surface reaction N2O_ads → NO_ads + N_ads on single-crystal Cu(111) | r2SCAN+rVV10//rev-vdW-DF2 (remark: not checked against measurements) | energy of reaction with all species adsorbed separately: 0.58 eV
HfSiO4 (I41/amd), Si on Hf's site next to a vacancy of O, charge +2, Cs symmetry, local vibrational mode: the 5th highest of 5, mostly of atoms other than the defect's Si, in a phonon gap | r²SCAN (remark: may lie within the host's longitudinal optical band) | KE(O)/KE(mode) for O at 1.89 Å from defect Si (3rd highest ratio of 3 such atoms): 0.03
layered hexagonal AlN (layers constrained to be planar) with 25% of the cations replaced by In atoms that fill adjacent basal planes one after another, Al36In12N48 periodic cell, no epitaxial constraint, relaxed lattice | LDA (remark: not checked against measurements) | a-axis length: 3.417 angstrom | lattice parameter c: 4.354 angstrom
aqueous cleavage of the Si-F bond of Si(OSiH3)(OH)2-F (a cluster model of fluorinated SiO2) by OH⁻, 3 additional explicit water molecules, 1 M etchant, associative mechanism | PBE0-D3(BJ)/SMD//B3LYP-D4 (remark: this method missed its lab check) | Gibbs free energy of activation ΔG‡ at 25 °C for the greatest climb from the reactants or any previously reached minimum: 53.7 kJ/mol | log10 k (Eyring, per bond, k in s⁻¹, 25 °C, 1 M etchant): 3.4